First-principles data

We ran RPBE//rev-vdW-DF2 on the reaction HfH(cyclo[CCHCHCHCH])(NH)* → HfH(cyclo[CCHCHCHCH])* + NH* on Hf/N-terminated HfN(100) (remark: this method puts whole depositions too far uphill) and found that its reaction energy relative to isolated adsorbed species, without coadsorbate interactions is 1.75 eV.

We ran r2SCAN+rVV10 on the band of the O-H stretch of OH bonded to three La (the higher in wavenumber of 2 such; one mode per cell) at the reacting site before the step O-H* + O-HfCl3* → (O)2HfCl2* + HCl (earlier: HfCl4 binds at O-H and loses Cl as HCl) on hydroxylated hexagonal La₂O₃(0001) surface with 10.0 OH/nm² (in-plane cell area of 1.2 nm²) (remark: one of several forms of this termination) and found that its mean internuclear distance r of the bonds taking part in the stretch is 0.962 Å and its axial component of the bond's Cartesian interatomic force constant is 50.2 eV/Å².

We ran ωB97M-V//ωB97X-D3(BJ) on the reactant complex of the gas-phase protolysis Sn(CH3O)Cl3 + CH3OH → Sn(CH3O)2Cl2 + HCl (singlet) (remark: not checked against measurements) and found that its ΔH_298 with respect to the isolated reactants is -52.0 kJ mol⁻¹.

We ran rev-vdW-DF2 on the band of the Al-C stretch of CH3 bonded to Al and Mo (mixed with the Mo-C stretch of CH3 bonded to Al and Mo; one mode per cell) at the reacting site after the step AlMe3 → AlMe2* + Me* on bare Mo(110) surface (in-plane cell area of 1.1 nm²) (remark: such values missed their lab check in r2SCAN+rVV10; the product may have lower forms) and found that its harmonic wavenumber is 442 cm-1.